Compound	System	Method	Remark	Transition level above valence band of amorphous Al2O3 (+1/0) [eV]
missing O atom with S added, near the boundary of amorphous Al2O3 on amorphous SiO2	within non-crystalline Al2O3, 0.6 Å from interface no. 1	hybrid DFT (HSE06)	one site in one model; a metastable level; this method missed its lab check	1.24